At the PET-OMAD-S (machine-learned potential) level, a neutral N interstitial in La2RuIrP2O2 (space group P-4m2) (32-atom cell, from the pure elements) shows an E$_{form}$ of 1.28 eV.
According to DFT-HSE06, Sc at the Hf position (ScHf) (site 2 of 2) in SrHf$_{3}$As$_{4}$ (space group P6$_{3}$/mmc) (1 in 18) (remark: doubtful: it includes the strain energy of another functional's geometry) has an energy of substitution of -0.98 eV.
According to DFT-r2SCAN, ZrPd3 (space group Pm-3m) (remark: doubtful: the average over energy may be far from the value at the Fermi level itself, and can even change the other way) has a DOS near E$_{F}$ (about ±0.4 eV) of 0.659 states/eV per atom.
According to DFT-r2SCAN, B at the Ge position (BGe) in ordered Sn$_{0.5}$Ge$_{0.5}$O$_{2}$ (space group Cmmm) (1 in 8) has an a of 6.266 angstrom, a cell parameter along the b axis of 6.511 angstrom, a unit cell dimension c of 3.105 angstrom, an average of the 6 shortest interatomic distances from the doping site of 1.933 angstrom and a change in cell volume per atom of -1.052 %.
At the DFT-PBEsol level, a (100) surface slab of BaAu$_{3}$Ge (about 12 Å thick (on the ordered crystal's own axes), with Ag for the outermost Au) shows a work function φ of 3.69 eV.
At the SG4 level, the (10$\bar{1}$0) facet of ditantalum carbide (Ta$_{2}$C) (space group P$\bar{3}$1m) (17.1 Å film) shows a work function φ of 3.41 eV.
According to SevenNet-0 (machine-learned potential), MoRh$_{4}$Pt$_{4}$ (space group I4/mmm) (remark: without LO-TO splitting) has a maximum zone-center phonon frequency (no LO-TO splitting) of 177 cm⁻¹.
At the rev-vdW-DF2 level, Mn substituting for Ni (14-fold site) in ScNi5Al4 (space group P4/mmm) (1 in 20) (remark: doubtful: it includes the strain energy of another functional's geometry) shows an energy of substitution of 0.89 eV.